With rev-vdW-DF2, we obtain for the band of the antisymmetric deformation of CH3 bonded to O (4 modes per cell) at the reacting site after the step O-H* + Si(nPr)(OMe)3 → O-Si(nPr)(OMe)2* + MeOH on amorphous SiO2 slab bearing 4.1 OH per square nanometer of surface (A_cell = 1.5 nm²) (remark: such values missed their lab check in r2SCAN+rVV10; one small patch, and a learned potential made the glass; the product may have lower forms) a mean harmonic wavenumber weighted by IR intensity of 1448 cm⁻¹.
Calculations on the band of the antisymmetric Si-C stretch of CH3 bonded to Si (mixed with the rock of CH3 bonded to Si; one mode per cell) at the reacting site after the step O-H* + SiMe3(NMe2) → O-SiMe3* + HNMe2 on hydroxylated MgO(111), with 13.1 bridging OH per nm² (0.9 nm² cell) with GGA-PBEsol (remark: such values missed their lab check in r2SCAN+rVV10; the product may have lower forms) yield a harmonic frequency ω of 632 cm⁻¹.
With rev-vdW-DF2, we obtain for the band of the symmetric Si-H stretch of SiH3 bonded to Si (2 modes per cell) at the reacting site after the step Si2H6(g) → SiH3* + SiH3* (at the two atoms of one dimer (bare Si and bare Si)) on Si(001)-(2×1) surface terminated with hydrogen except at the reaction site (A_cell = 2.4 nm²) (remark: the product may have lower forms) a mean harmonic wavenumber weighted by IR intensity of 2126 cm⁻¹.
With GGA-PBEsol, we obtain for the band of the bend of NH bonded to two Si (the higher in wavenumber of 2 such; one mode per cell) at the reacting site before the step N-H* + SiMe2(NMe2)2 → N-SiMe(NMe2)2* + CH4 on (0001) surface of β-Si3N4 bearing 6.0 NH2 and 6.0 NH per square nanometer (A_cell = 1.5 nm²) (remark: such values missed their lab check in r2SCAN+rVV10) a harmonic frequency ω of 1186 cm⁻¹.
Calculations on O in an interstitial position in zinc blende SiGe (an ordered alloy, charge 0, Cs symmetry, local vibrational mode: the 2nd highest of 2) with RPBE at r2SCAN's lattice yield an ω_harm (64-site cell, 1 k-point) of 478 cm⁻¹.
Calculations on the band of the skeletal bend at Hf bonded to F and six O (mixed with the skeletal bend at W bonded to five F and two O; Hf-O stretch of OH bonded to two Hf; the 3rd highest in wavenumber of 4 such; 2 modes per cell) at the reacting site after the step O-H* + WF6 → O-WF5* + HF on hydroxylated m-HfO2(-111) (2.3 terminal OH and 2.3 μ-OH per nm²) (A_cell = 1.3 nm²) with GGA-PBEsol (remark: such values missed their lab check in r2SCAN+rVV10; the product may have lower forms; less sure, as it couples to atoms that were held) yield a mean harmonic wavenumber weighted by IR intensity of 490 cm⁻¹.
With ωB97X-D3(BJ), we obtain for gaseous CoFCl2⁻ (quartet, anion of: dichlorofluorocobalt) a harmonic normal-mode frequency no. 1 of 6 counted from the lowest of 95 cm⁻¹, a harmonic normal-mode frequency no. 2 of 6 counted from the lowest of 117 cm⁻¹, a harmonic normal-mode frequency no. 3 of 6 counted from the lowest of 126 cm⁻¹, a harmonic normal-mode frequency no. 4 of 6 counted from the lowest of 308 cm⁻¹, a harmonic normal-mode frequency no. 5 of 6 counted from the lowest of 356 cm⁻¹ and a harmonic normal-mode frequency no. 6 of 6 counted from the lowest of 553 cm⁻¹.
Calculations on the band of the symmetric Ru-O stretch of O bonded to C and three Ru (mixed with the skeletal bend at Ru bonded to O and 9 Ru; motion of the slab's own bonds; one mode per cell) at the reacting site before the step OMe* + H* → MeOH (earlier: MeOH dissociates at a bond to H) on bare Ru(0001) surface (A_cell = 1.0 nm²) with rev-vdW-DF2 (remark: such values missed their lab check in r2SCAN+rVV10) yield a harmonic frequency ω of 334 cm⁻¹.